r2SCAN with half a core hole predicts that an O atom (neighbours Ga at 1.84 Å (which has 4 O), Ga at 1.96 Å (5 O), In at 2.11 Å (5 O); 2.43 Å from the defect) at an O vacancy (charge +2; the missing O was bonded to 1 In, 1 Ga and 1 Zn; nearest metals In at 2.5 Å, Zn at 2.7 Å, Ga at 2.8 Å, Zn at 3.0 Å and In at 3.1 Å) in InGaZnO4 (amorphous, low density, 5.24 g/cm³) (convolved with a 1 eV broadening function, energies calibrated on the observed peak of ZnO) (remark: not checked against measurements; a learned potential made the glass) has a maximum cross-section σ_max of the 1st of 4 O K-edge absorption peaks of 1.11 Mb, an O K-edge absorption cross section at the 2nd of 4 peaks of 1.18 Mb, an O K-edge absorption cross section at the 3rd of 4 peaks of 0.50 Mb and an O K-edge absorption cross section at the 4th of 4 peaks of 0.48 Mb.
rev-vdW-DF2 gives CpH adsorbed on Si-terminated HfSi(210) (axes b < c < a) an adsorption zero-point energy difference, adsorbed minus free state of 0.02 eV, an adsorbate net charge from Bader charge analysis of -1.11 e, an adsorption-induced work function shift Δφ for a surface area of 1.07 nm² per adsorbate of -0.48 eV and a highest harmonic wavenumber of the adsorbate of 3115 cm^-1.
transition-state theory with Eckart tunneling on ωB97M-V//ωB97X-D3(BJ) predicts that the gas-phase protolysis Rh(acac)(cod) + HCOOH → Rh(HCOO)(cod) + Hacac (Hacac: acetylacetone (enol), acac: acetylacetonate, cod: 1,5-cyclooctadiene) (remark: this method missed its lab check on rates; overstated, as the saddle lies below the reactants) has a log10 k_HPL at 100 °C (k in cm³/molecule/s) of -14.2, a log10 k_HPL at 200 °C (k in cm³/molecule/s) of -13.9, a log10 k_HPL at 300 °C (k in cm³/molecule/s) of -14.0 and a log10 k_HPL at 400 °C (k in cm³/molecule/s) of -14.1.
scalar-relativistic LDA predicts that the isolated neutral Si–Ag diatomic system (lowest-lying state found, central collision (b = 0), energy in the centre-of-mass frame) (remark: not checked against measurements) has a classical turning point at 1 eV of 1.712 Å, a classical turning point at 3 eV of 1.630 Å, a classical turning point at 10 eV of 1.459 Å, a classical turning point at 30 eV of 1.247 Å, a classical turning point at 100 eV of 0.999 Å and a classical turning point at 300 eV of 0.776 Å.
transition-state theory on ωB97M-V//r2SCAN+rVV10 gives the reaction [C5H7O2]* + Ru(EtCp)2 → EtCp* + [C5H7O2]Ru(EtCp) (Ru(EtCp)2 = bis(ethylcyclopentadienyl)ruthenium) at a full inhibitor layer of acetylacetone (enol) (bound by Hacac + NH2* → C5H7O2* + NH3; 3.4 per nm²), less one molecule per cell, on a-Si3N4 with 4.3 NH2/nm² and 4.3 NH/nm² (1.16 nm² surface unit cell, gas-phase pressure of 10 Pa) (remark: not checked against measurements; from a constrained structure, not a true saddle; its edge-sharing tetrahedra may be unusually reactive; one patch of a glass that a learned potential made; the final products' energy is unknown; the slab has a lower form; with estimated vibrations) a log10 of net reaction events per site per second at 150 °C, disregarding competing reactions of -71.0, a log10 of net reaction events per site per second at 250 °C, disregarding competing reactions of -57.7 and a log10 of net reaction events per site per second at 350 °C, disregarding competing reactions of -48.7.
B2GP-PLYP-D3(BJ)//ωB97X-D3(BJ) predicts that the dissociative (e,2e) reaction of gas-phase C2H3 leading to neutral CH2C and the H⁺ ion (parent molecule: vinyl radical) (remark: not checked against measurements) has a 0 K thermochemical limit for the reaction of 16.95 eV.
r2SCAN with HSE06 band edges + a polaron self-interaction correction gives a substitutional Al impurity at the Dy site (AlDy) in bixbyite Dy2O3 (substitutional site 8a, coordination number 6 with O ligands, mean bond length at the site 2.28 Å) (remark: the host's gap may be too narrow; the carriers probably lie mostly on the host's atoms; 4f levels left out) a (+/0) level relative to the valence band maximum of 1.05 eV and a donor ionization energy (+/0) of 4.41 eV.
RPBE on r2SCAN geometries gives Sb at an Ta site in a-TaN (arithmetic mean over sites) (remark: not checked against measurements; a learned potential made the glass; some hops don't start from their lowest state; only 2 sites gave a value; sites were chosen for an easy hop of the host's atom) an energy barrier for hopping into an adjacent Ta vacancy of 0.29 eV.
DD-PBE0 on HSE06 geometries predicts that a vacancy of La in hexagonal La2O3 (P-3m1) (charge -2, spin 1/2, about Cs symmetry, nucleus: La with 7 O at 2.29 to 2.93 Å, 4.86 Å from the atom with the most spin) (remark: this charge is never the stable one; the state is in doubt; the isotropic part lacks core polarization) has a ¹³⁹La Fermi contact hyperfine coupling of 31.2 MHz and an axial component T of the ¹³⁹La A-tensor (A∥ = a_iso + 2T) of 15.1 MHz.
r2SCAN gives the 36 Zn atoms in amorphous indium-zinc oxide (1:1 In:Zn) (sample 3, generated by quenching, no defect introduced) (remark: not checked against measurements; a learned potential made the glass) an initial-state contribution to the zinc 1s binding-energy shift, averaged over the 26 atoms bonded to 4 O and referenced to the average of all zinc atoms of 0.06 eV and an initial-state contribution to the zinc 1s binding-energy shift, averaged over the 10 atoms bonded to 5 O and referenced to the average of all zinc atoms of -0.16 eV.
HSE06//r2SCAN+rVV10 gives the removal of one surface atom as ZnF2(g) on fluorinated wurtzite ZnO(0001) (5.6 bridging F/nm²) after substitution of 2.8 O/nm² by 2 F each (surface unit cell of 1.08 nm²) (remark: not checked against measurements; a rebuilt layer, which a real surface needn't reach; an upper bound; the polar slab has an unscreened field) an E_removal (easiest site found, any ligands from the surface) of 3.15 eV.
RPBE//PBE0-D3(BJ) gives the gas-phase reaction Si(CH3)3(N(C(CH3)(NCH3))(CH3)) → CH3NC(CH3)NCH2 + SiH(CH3)3 (remark: the same calculation in ωB97M-V missed its lab check on main-group barriers) a ΔH‡(298 K), single step of 277.2 kJ/mol.
rev-vdW-DF2 gives the reaction CH3* → CH2* + H* on Al/Ni-terminated NiAl(110) precovered with 8.5 CH3 per nm² (0.94 nm² surface supercell) (remark: not checked against measurements; the layer rearranges into a higher form than its reference, and a lower one may exist) a reaction energy for separately adsorbed reactants and products of 0.30 eV.
PBEsol ΔSCF on r2SCAN+rVV10 geometries gives a surface Zr atom (bonded to 6 O, and to N of the adsorbate; 1.5 Å below the adsorbate-free surface's top heavy atom) beside reacted Hf(NEtMe)4 (turned into C12H33HfN4 (with H from the slab, on O and Zr)) on hydroxylated m-ZrO2(-111) at a bridging OH coverage of 4.5 nm⁻² (surface coverage 0.75 nm⁻²) (remark: its lab check passed, but had no case like this; other products may be lower; less sure for a transition metal in a compound) a zirconium 3d5/2 core-electron binding energy shift (ΔCEBE) from the same level in the substrate of 0.09 eV.
r2SCAN predicts that C on Al's site at the prismatic stacking fault on (11-20) in AlN (P63mc) (with a shift of 1/2[1-101], charge +1) has a Q_Bader(C), site nearest the fault plane of 1.23 e, a dNN(C), site closest to fault plane of 1.39 Å, a Bader charge of C far from the fault of 1.00 e and a nearest-neighbor distance of C far from the fault of 1.571 Å.
a mean-field microkinetic model on rev-vdW-DF2 (worse than guessing on published processes) gives thermal ALD of Rh on Rh(111) from Rh(CH2CHCH2)(CO)2, then CH3OH (doses: 10 Pa for 2 s then 100 Pa for 10 s, with 5 s purges) (remark: this model missed its lab check; the model has no sink for the precursor's carbon, so any that stays limits growth; no growth of Rh, with solid C favoured; that may be false, as this functional puts deposition too far uphill) a net areal density of Rh atoms added per cycle at 100 °C of 0.00 atoms/nm² and a net areal density of Rh atoms added per cycle at 200 °C of 0.051 atoms/nm².
PBEsol gives a Ta vacancy in a stack of amorphous HfO2 between TaN(001) electrodes with 4.8 more O per nm² (electrode termination layer at interface 1, bonded to 5 N and 1 O atoms, sheet density 8.0×10¹³/cm²) (remark: one site in one model; includes a wider rearrangement of the stack; only its sign was checked against measurements) a Δφbn (positive if EWF rises) of 0.16 eV.
HSE06 predicts that amorphous In_1Zn_2O_x (remark: a learned potential made the glass) has an In contribution to the valence band maximum of 1 %, a Zn contribution to the valence band maximum of 17 % and an O contribution to the valence band maximum of 82 %.
PBEsol (partly with r2SCAN force constants) + T-matrix and Boltzmann transport gives a substitutional Na impurity at the Mg site (NaMg) in MgO (net charge -1 per defect, number density 1 x 10^20/cm^3, scattering by free charge carriers excluded) (remark: the same calculation in r2SCAN missed its lab check on dopants that give free carriers; the defect's scattering is probably a little low) a reduction in lattice thermal conductivity at 300 K of 7.1 % and an added lattice thermal resistivity Δ(1/κL) at 300 K of 1.4 m K/kW.
DLPNO-CCSD(T)/CBS//B3LYP-D4 plus ωB97M-V/SMD solvation gives Si-H cleavage by OH⁻(aq) in Si(OH)3-H (associative pathway, 3 additional explicit waters, etchant concentration 1 mol/L) (remark: this method missed its lab check) a relative free energy of the product complex (PC) at 25 °C, with the sum of the isolated reactants set to zero of -97.9 kJ/mol.
HSE06 ΔSCF on r2SCAN+rVV10 geometries predicts that a Hf atom (in C7H13HfN2; bonded to 2 N and 5 C, and to O of the surface) of the adsorbed product of the step O-Hf(C5H5)(NMe2)2* + NH3 → O-Hf(C5H5)(NH2)(NMe2)* + HNMe2 (earlier: HfCp(NMe2)3 binds at O-H and loses NMe2 as HNMe2) on silanol-terminated SiO2 (α-cristobalite, (101) face) with 4.9 single ≡Si–OH sites per nm² (surface coverage 0.61 nm⁻²) (remark: not checked against measurements; the product may have lower forms; less sure for a transition metal in a compound) has a hafnium 4f7/2 binding energy minus that of hafnium bonded to 3 nitrogen and 5 carbon atoms in gaseous HfCp(NMe2)3 of 1.27 eV.
RPBE gives Br2 on a distorted clean cubic TaN(100) surface (coverage 0.65 per nm², reacted: split into 2 × Br (on Ta), 1 Br-Br bond opened) (remark: the same calculation in r2SCAN+rVV10 missed its lab check; the thin slab distorts; the surface is metastable, as it has a lower form) an energy change on reactive adsorption of the gas-phase molecule (negative if exothermic) of -4.46 eV.
RPBE//rev-vdW-DF2 gives the reaction SiCl2F2* → SiCl2F* + F* on Ni-terminated δ-Ni2Si(100) (axes b < a < c) (remark: the path may rise further; only an estimate, as no saddle converged; further bonds break past the saddle; the reactant is unbound in this method, so this means little) a forward barrier Ea,fwd, referenced to the adsorbed reactant of 0.18 eV.
ωB97M-V/C-PCM//B3LYP-D4 gives Si–O bond cleavage in Si(OH)2F-OSiH3 (a cluster model of SiO2) by HCl in aqueous solution (3 extra explicit H2O, [preassociated etchant] = 1 M, direct route, no adduct) (remark: this method missed its lab check) a Gibbs free energy barrier at 25 °C (largest rise from the reactants or any preceding minimum) of 83.1 kJ/mol and a log10 of the Eyring rate constant per bond (s⁻¹) at 25 °C and 1 M preassociated etchant of -1.8.